compound  case  functional  remark  energy of the activated complex relative to the reactant in the gas phase [eV]
SiH(CH3)3* → SiH(CH3)2* + CH3* on Ru(0001) precovered with 9.8 O atoms/nm²  surface cell area 1.02 nm²  rev-vdW-DF2  this method missed its lab check on clean surfaces' barriers; the barrier may be too high, as the path starts above the reactants' lowest state; the layer rearranges into a higher form than its reference, and a lower one may exist; any barrier to entering the layer is left out; DFT didn't follow the whole path  0.18